| crystal | symmetry | system | theory | result |
|---|---|---|---|---|
| ScFeRh$_{2}$ | #225 | - | r2SCAN | D$_{calc}$ 8.57 g/cm^3; cohesive energy 5.51 eV atom⁻¹; electronic DOS g(E$_{F}$) 0.446 per eV per atom |
| ordered Zn$_{2}$In$_{0.5}$Al$_{0.5}$AsSe$_{2}$ | #5 | - | r2SCAN | E$_{form}$ -0.7 eV atom⁻¹ |
| MgPtAl$_{2}$O$_{6}$ | #2 | - | TASK | calculated energy difference ΔE$_{g}$ between the smallest direct and fundamental band gaps in TASK 0.02 eV |
| Ta$_{2}$Ga$_{2}$N | #194 | - | r2SCAN | E$_{form}$ -0.6 eV atom⁻¹ |
| TiTa$_{3}$Hg | #129 | - | r2SCAN | D$_{calc}$ 14.35 g/cm^3; E$_{compound}$ − E$_{competing}$ phases 28 meV per atom; cohesive energy 5.83 eV atom⁻¹; electronic DOS g(E$_{F}$) 0.89 per eV per atom |
| BaPb7Zr7TcO24 | R3 | - | a learned potential, harmonic, on a structure that the potential relaxed and DFT didn't | MLIP-predicted lowest ω$_{opt}$(Γ) (< 0 if imaginary) -33 cm-1; highest zone-centre mode wavenumber from an ML force field neglecting LO/TO splitting 803 cm-1; lowest vibrational wavenumber among modes that double the unit cell (machine-learned force field, negative when imaginary) -27 cm-1; most negative phonon frequency (MLIP, 0 if no imaginary modes) -33 cm-1; maximum phonon frequency (machine-learning potential) 803 cm-1 |
| rhombohedral C60 polymer (C) | #166 | (10-14) facet | band alignment (HSE06, as a correction to r2SCAN+rVV10) | height of the HSE06 conduction band edge above the water reduction level at pH 7 -0.12 eV; E(O₂/H₂O) − E$_{V}$ (HSE06, pH 7) 0.27 eV; limiting overpotential available for splitting neutral water on the most stable crystal face at the HSE06 level -0.12 eV |
| sodalite-type Ca$_{4}$Al$_{6}$O$_{13}$ | - | - | PBEsol, with faces that a learned potential relaxed and DFT didn't | nanoparticle formation energy ΔE$_{f}$ at a size of 5 nm, using slab models relaxed only with a machine-learned interatomic potential -2.879 eV atom⁻¹ |
| HfInB | P-3m1 | - | r2SCAN | volume 16 Å^3/atom |
| DyTiO$_{3}$Cl | #12 | - | r2SCAN+rVV10 | volume 15 Å^3/atom |
| TaNiGe | #216 | - | r2SCAN | D$_{calc}$ 11.18 g/cm^3; cohesive energy 5.74 eV atom⁻¹; electronic DOS g(E$_{F}$) 0.682 per eV per atom |
| Mg$_{11}$Cd$_{6}$InSe$_{6}$S$_{12}$ | #1 | - | r2SCAN | volume 25 Å^3/atom |
| Sc$_{2}$WAl$_{3}$ | #63 | - | r2SCAN | rigidity modulus 78 GPa; elastic modulus 193 GPa |
| MoFeSi(1 0 0) surface | #216 | non-spin-polarized | r2SCAN | work function φ 4.0 eV |
| Y2O2Te | I4/mmm | - | r2SCAN+rVV10 | E$_{form}$ -3.3 eV atom⁻¹ |
| α-YAl$_{3}$ | - | - | LDA | bulk elastic modulus 80 GPa |
| MgIn$_{2}$SiN$_{4}$ | #31 | - | HSE06 | net spin moment 0.0 μ_B/atom |
| ordered Sr$_{0.25}$Ca$_{0.75}$Lu$_{2}$O$_{4}$ | #26 | - | r2SCAN | rigidity modulus 75 GPa; elastic modulus 188 GPa |
| Pd4AgHg3 | P4/mmm | - | r2SCAN | net spin moment 0.0 μ_B/atom |
| ThNbGe | P4/nmm | (001) surface | r2SCAN | E$_{ads}$ of CO (r2SCAN) -2.39 eV; E$_{ads}$ of NH$_{3}$ (r2SCAN) -0.78 eV; CO adsorption energy minus NH$_{3}$ adsorption energy with the r2SCAN meta-GGA functional -1.61 eV |
| LuTi6C3O6 | P-31m | - | r2SCAN | net spin moment 0.0 μ_B/atom |
| OsAsP | #31 | - | r2SCANh | calculated band-gap energy 1.4 eV |
| Ag$_{3}$Zn$_{4}$(12-30) surface | #176 | - | r2SCAN | work function φ 4.4 eV |
| K$_{2}$W$_{7}$S$_{16}$ | #7 | - | r2SCAN+rVV10 | net spin moment 0.0 μ_B/atom |